HSE06 (relaxed in HSE06) + transition-state theory with r2SCAN prefactors run on interstitial Cl in a non-crystalline In-Ga-Zn mixed oxide (In:Ga:Zn = 2:1:1 by moles of metal), site-averaged (remark: a learned potential made the glass; not checked against measurements; a lower hop is often missed; one hop doesn't show how mobile it is) finished: log10 of the lowest-barrier Cl jump rate, s⁻¹, charge state -1, T = 100 °C = -8.7, log10 of the lowest-barrier Cl jump rate, s⁻¹, charge state -1, T = 250 °C = -2.4, log10 of the lowest-barrier Cl jump rate, s⁻¹, charge state -1, T = 400 °C = 1.2
ωB97M-V/SMD//B3LYP-D4 with no outer waters run on aqueous [V(C5H7O2)(H2O)4]²⁺, octahedral, triplet, ligand bound by 2 carbonyl O; ligand, in any protonation state: acetylacetonate finished: bond order (Wiberg) between V and the ligand carbonyl O = 0.55, smallest V–O(water) Wiberg bond index (WBI) = 0.32, WBI_max(V–OH₂) = 0.34
r2SCAN molecular dynamics run on TiN(100) surface without adsorbates, one impact of a neutral 50 eV Ar atom, incident at 55° from the normal, on a line that passes 1.89 Å from N at the top and 1.72 Å from Ti 0.2 Å below the top, slab at 0 K, depths below the host's highest atom, negative above it (remark: one trajectory, not a mean) finished: E_kin,slab(t = 0.8 fs) = 0.00 eV, E_kin,slab(t = 5 fs) = 0.00 eV, E_kin,slab(t = 9.2 fs) = 0.00 eV, E_kin,slab(t = 13.4 fs) = 0.00 eV, E_kin,slab(t = 17.6 fs) = 0.01 eV, E_kin,slab(t = 21.8 fs) = 0.07 eV
PBEsol on HSE06 geometries run on cubic yttria, Ge–Ge complex (Ge(Y)–Ge(Y)), charge -1, spin 1/2, on the Y site with 6 O at a mean 2.28 Å and the Y site with 6 O at a mean 2.28 Å, about C1 symmetry, nucleus: Ge with 3 O at 1.92 to 2.03 Å, part of the defect, 3.73 Å from the atom with the most spin (remark: this charge is never the stable one) finished: ⁷³Ge quadrupolar coupling constant = 53.7 MHz, integrated spin magnetization in the atom's Voronoi volume = 0.002 electrons
r2SCAN with half a core hole run on amorphous In-Ga mixed oxide with a molar In-to-Ga ratio of 3:1, O atom (neighbours Ga at 1.86 Å (which has 5 O), Ga at 1.92 Å (5 O), In at 2.24 Å (5 O)), defect-free, melt-quenched sample 6, broadened by 1 eV, energy scale aligned to the experimental peak of ZnO (remark: such values missed their lab check; a learned potential made the glass) finished: onset energy of the oxygen K-edge NEXAFS spectrum at the 0.25 Mb level = 532.09 eV, spectral centroid Ec of the oxygen K-edge absorption in the range 528 to 548 eV = 539.17 eV, 1st peak energy in O K-XANES (of 2 peaks) = 535.2 eV, O K-edge XAS peak position (peak 2 of 2) = 542.5 eV
r2SCAN+rVV10 run on In_6 adsorbed on C54-phase TiSi2(001), clean surface, adsorption only, no surface reaction (remark: this method missed its lab check; the thin slab distorts; the surface is metastable, as it has a lower form) finished: relative energy of the upright or heaped isomer with respect to the flat-lying isomer = -0.02 eV
DD-r2SCAN run on 4H-silicon carbide, C–F complex (C(Si)–F(C)), Si at the h site, C at the k site, total moment 0 μB for q = +3 and 1 μB for q = +2, metastable geometry for q = +3 finished: (+3/+2) CTL above the VBM = 0.93 eV, (+3/+2) CTL below the CBM = 2.58 eV
transition-state theory on rev-vdW-DF2//r2SCAN+rVV10 run on monoclinic HfO2(001) bearing 7.6 bridging OH per nm² (hydroxylated), reaction O-H* + BCl3 → O-BCl2* + HCl (first ligand exchange), simulation box cross-sectional area: 1.06 nm2 (remark: r2SCAN+rVV10 missed its lab check on barriers; a higher saddle may lie on the way; a lower path may exist) finished: log10 of the rate constant (s⁻¹) for reaction from the adsorbed state at 100 °C = 0.1, log10 of the rate constant (s⁻¹) for reaction from the adsorbed state at 200 °C = 2.9, log10 of the rate constant (s⁻¹) for reaction from the adsorbed state at 300 °C = 4.8, log10 of the rate constant (s⁻¹) for reaction from the adsorbed state at 400 °C = 6.1